Cs<sub>3</sub>(SeO<sub>4</sub>)F [P-43m, No. 215] / r2SCAN+rVV10 / density: 4.33 g cm⁻³ / energy relative to the most stable decomposition products: 36 meV per atom / cohesive energy per atom: 3.80 eV atom⁻¹
CsVN2 [Cmce] / r2SCAN / calculated band gap: 1.2 eV
Y<sub>3</sub>Cu<sub>4</sub>Si<sub>4</sub> [Immm, No. 71] / PBE / density: 5.64 g cm⁻³ / energy relative to the most stable decomposition products: 0 meV per atom / cohesive energy per atom: 4.73 eV atom⁻¹ / DOS(E<sub>F</sub>): 0.22 per eV per atom
Ni<sub>2</sub>PdBe<sub>2</sub> [I4/mmm, No. 139] / r2SCAN / E<sub>f</sub>: -0.4 eV atom⁻¹
lithium hexafluororhodate(IV) (Li<sub>2</sub>RhF<sub>6</sub>) [P4<sub>2</sub>/mnm, No. 136] / r2SCAN (remark: the magnetic order is undecided) / magnetization M: 0.1 Bohr magnetons per atom
CsNiCrBr6 [F-43m] / PBE / density: 4.37 g cm⁻³ / energy relative to the most stable decomposition products: 235 meV per atom / cohesive energy per atom: 2.67 eV atom⁻¹ / DOS(E<sub>F</sub>): 0.21 per eV per atom
FeVSiO<sub>5</sub> [C2/c, No. 15] / PBE+U / mean atomic volume: 12 Å³/atom
manganese(III) fluoride (MnF<sub>3</sub>) [C2/m, No. 12] / r2SCAN+U / highest magnetic moment on any atom: 3.27 μB / net magnetization: 0.00 T / FM stabilisation energy against the most favourable competing order: -7 meV per magnetic atom; vs measured: MnF3 (monoclinic, C2/c): ordered moment 4 μB (for Mn, 4.2 K)
RbFeTi<sub>3</sub>O<sub>8</sub> [Cm, No. 8] / r2SCAN+U / mean atomic volume: 12 Å³/atom
inverse spinel magnesium orthostannate [Imma, No. 74] / r2SCAN / density: 4.76 g cm⁻³ / cohesive energy per atom: 5.08 eV atom⁻¹; vs measured: Mg2SnO4 (Fd-3m): density 4.74 g/cm³
BaAgRuO5 [Imma] / r2SCAN / mean atomic volume: 14 Å³/atom
KTlH4 [I41/a], start: HSE06 / GW (G0W0@HSE06) / calculated band gap: 5.5 eV